Calculated properties

At the HSE06 hybrid DFT level, Mg substituting for Ag in AgTaS3 (Cmcm) (1 in 6) (remark: doubtful: it includes the strain energy of another functional's geometry) shows an energy of substitution of -1.40 eV.
According to MACE-MPA-0 (machine-learned potential), an Ag dopant on an Ir site (next to 4 Ir and 8 Ta) in orthorhombic Ta3WIr4 (No. 47) (1 in 16) has an energy of substitution of 2.01 eV.
According to r2SCAN meta-GGA, Mg substituting for Ge (site 1 of 2) in Ge (P43212) (1 in 48) has an energy of substitution of 1.38 eV.
At the N12 level, an O dopant on a N site (site 2 of 4) in orthorhombic Sc5GaN6 (No. 47) (1 in 24) (remark: doubtful: it includes the strain energy of another functional's geometry) shows an energy of substitution of -3.40 eV.
According to DFT (PBEsol), a N dopant on a C site (next to 5 Al) in rhombohedral Al4Zr2C5 (No. 166) (1 in 15) has an energy of substitution of -3.45 eV.
According to PET-OMat-S (machine-learned potential), Sb substituting for V in VMoN2 (P-6m2) (1 in 9) has an energy of substitution of 6.79 eV.
At the MS0 level, Te substituting for Bi in Cs2Sr2AsBi (P4mm) (1 in 4) (remark: doubtful: it includes the strain energy of another functional's geometry) shows an energy of substitution of -0.70 eV.
At the r2SCAN+rVV10 level, a N dopant on an O site (next to 1 Co, 1 Cu and 2 Ni) in orthorhombic CuCoNiO4 (No. 74) (1 in 16) (remark: doubtful: it includes the strain energy of another functional's geometry) shows an energy of substitution of 2.69 eV.
At the SevenNet-0+D3(BJ) (machine-learned potential) level, N substituting for O in Ba2ScAsO6 (Fm-3m) (1 in 24) shows an energy of substitution of 4.55 eV.
According to HSE06 hybrid DFT, a Ge dopant on a Sb site in monoclinic Zn3SbI3 (No. 6) (1 in 4) (remark: doubtful: it includes the strain energy of another functional's geometry) has an energy of substitution of 1.50 eV.
According to r2SCAN+rVV10, an As dopant on a Se site (site 2 of 5) in monoclinic ordered Cd0.875Zn0.125Se0.625Te0.375 (No. 6) (1 in 10) (remark: doubtful: it includes the strain energy of another functional's geometry) has an energy of substitution of 1.95 eV.
According to r2SCAN meta-GGA, Cd substituting for Tl (site 1 of 2) in RbLaTl2I6 (R3) (1 in 6) has an energy of substitution of 1.39 eV.
According to HSE06 hybrid DFT, a Zn dopant on an In site in monoclinic AgIn2SbTe2 (No. 8) (1 in 12) (remark: doubtful: it includes the strain energy of another functional's geometry) has an energy of substitution of 0.21 eV.
At the r2SCAN meta-GGA level, a Rh dopant on a Co site in tetragonal Mn3Co (No. 123) (1 in 8) (remark: doubtful: the cell may not be fully relaxed) shows an energy of substitution of -0.18 eV.
At the r2SCAN+rVV10 level, a Se dopant on a S site in orthorhombic Cu3NbS2Te2 (No. 35) (1 in 8) shows an energy of substitution of 0.35 eV.
At the r2SCAN meta-GGA level, Cr substituting for Si in Ni3Si (Pm-3m) (1 in 8) (remark: doubtful) shows an energy of substitution of 2.16 eV.
According to DFT (PBEsol), a Mn dopant on a Cu site (site 3 of 3) in orthorhombic Ca2Cu4AlGe3 (No. 21) (1 in 12) has an energy of substitution of 0.99 eV.
According to DFT (PBEsol), a Tl dopant on a Ga site in trigonal ordered Ba0.5Ca0.5ZnGa (No. 164) (1 in 8) has an energy of substitution of 0.24 eV.
According to r2SCAN meta-GGA, Cu substituting for Co (3-fold site) in Mn2Co21B6 (Fm-3m) (1 in 21) has an energy of substitution of 0.31 eV.
At the HSE06 hybrid DFT level, a Sb dopant on a S site (site 3 of 3) in monoclinic ordered MgPbS1.5Se0.5 (No. 6) (1 in 12) (remark: doubtful: it includes the strain energy of another functional's geometry) shows an energy of substitution of 2.98 eV.
According to r2SCAN meta-GGA, a S dopant on an O site (next to 1 Ti) in orthorhombic Ba3ZrTi2O9 (No. 38) (1 in 18) has an energy of substitution of 3.50 eV.
At the DFT (PBEsol) level, a Sb dopant on a Si site (site 4 of 5) in monoclinic Ta3Si5C8 (No. 6) (1 in 10) shows an energy of substitution of 2.04 eV.
At the PET-MAD-S 1.6 (machine-learned potential) level, As substituting for Sb in AgCuSb (P4/nmm) (1 in 8) shows an energy of substitution of 0.07 eV.
At the MACE-MPA-0 (machine-learned potential) level, Cd substituting for In (6-fold site) in LaPdIn4 (P21/m) (1 in 16) shows an energy of substitution of 0.13 eV.
At the DFT-LDA level, a Cu dopant on a Zr site in CdI2-type zirconium ditelluride (1 in 9) (remark: doubtful: it includes the strain energy of another functional's geometry) shows an energy of substitution of 4.11 eV.
According to r2SCAN meta-GGA, a Mn dopant on a Ru site in rhombohedral Na4RuH6 (No. 167) (1 in 4) (remark: doubtful: the run may have ended in a false, metastable or unconverged electronic or spin state) has an energy of substitution of 1.99 eV.
According to DFT (PBEsol), a Be dopant on an Al site in tetragonal nickel aluminum oxide (No. 141) (1 in 8) has an energy of substitution of 2.46 eV.
According to r2SCAN+D3(BJ)+SOC, a Mo dopant on a Ti site in tetragonal titanium(IV) sulfide (No. 141) (1 in 8) (remark: doubtful) has an energy of substitution of 2.83 eV.
At the r2SCAN meta-GGA level, an As dopant on an Al site in cubic manganese aluminum (No. 221) (1 in 16) shows an energy of substitution of 1.29 eV.
According to MACE-MPA-0 (machine-learned potential), a W dopant on a vanadium site in hexagonal V2MoB6 (No. 191) (1 in 6) has an energy of substitution of 1.83 eV.
At the DFT (PBEsol) level, an Au dopant on an Ag site in tetragonal LiAgGa2S4 (No. 82) (1 in 4) shows an energy of substitution of 0.54 eV.
According to HSE06 hybrid DFT, a Zr dopant on a Nb site in trigonal HfTaNb (No. 156) (1 in 9) has an energy of substitution of 0.13 eV.